When orthorhombic Mg$_2$Zn$_2$SnSiO$_8$ in Imm2, #44 is calculated with vdW-DF-cx, the energy of mixing from Mg4SnSiO8 and Zn4SnSiO8 in the F-43m structure is -6.059 meV/atom.